Computed values

r2SCAN+rVV10 with HSE06 band edges gives the monoclinic InGa3N4(010) [wurtzite (11-20)]/tetragonal Sr2ZnN2(001) heterojunction a valence band offset of the film with respect to the substrate of 0.218 eV and a conduction band offset of the film with respect to the substrate of 0.785 eV.
r2SCAN+rVV10 with HSE06 band edges gives the cubic BaZrO3(100)/cubic PbSe(100) heterojunction a valence band offset of the film with respect to the substrate of -2.57 eV and a conduction band offset of the film with respect to the substrate of 1.80 eV.
r2SCAN+rVV10 with HSE06 band edges gives the rhombohedral SnSb2Te4(0001)/cubic Si(110) heterojunction, coincidence cell 3 a valence band offset of the film with respect to the substrate of 0.501 eV and a conduction band offset of the film with respect to the substrate of -0.396 eV.
r2SCAN+rVV10 with HSE06 band edges gives the cubic Ge(100)/monoclinic ZrSe3(001) heterojunction a valence band offset of the film with respect to the substrate of 0.799 eV and a conduction band offset of the film with respect to the substrate of 0.523 eV.